Computed values

formula & symmetry & system & theory & remark & result \\
\hline
Mo & Im-3m, cubic & sulfur on the molybdenum sublattice at the γ$_{us}$ configuration for (110) slip by 1/2[1-11] & r2SCAN meta-GGA & - & Bader charge on S at the site closest to the fault plane -1.09 e; nearest-neighbor distance of S on the site nearest the fault plane 2.551 Å; sulfur Bader net charge away from the fault (bulk-like site) -1.06 e; shortest interatomic distance to S at a site far from the fault 2.579 Å; defect relaxation volume away from the fault, in the bulk-like region -3.2 Å³ \\
Ru & P6$_3$/mmc, hexagonal & S substituting for Ru at the I2 intrinsic stacking fault on (0001) & r2SCAN meta-GGA & - & Bader charge on S at the site closest to the fault plane -0.58 e; nearest-neighbor distance of S on the site nearest the fault plane 2.346 Å; sulfur Bader net charge away from the fault (bulk-like site) -0.56 e; shortest interatomic distance to S at a site far from the fault 2.386 Å; defect relaxation volume away from the fault, in the bulk-like region 1.6 Å³ \\
Ir & Fm-3m, cubic & S–vacancy complex, S adjacent to 8 Ir & r2SCAN meta-GGA & - & partial charge on sulfur from Bader analysis -0.17 e; Bader atomic volume of sulfur 12.5 Å³ \\
α-quartz SiO2 & P3221 & S on O's site, charge +2, atom: S with 1 O at 1.78 Å and 2 Si at 2.27 to 2.35 Å, part of the defect & r2SCAN meta-GGA & metastable, as the same atoms form a lower defect & ground-state Bader charge of S -0.22 e \\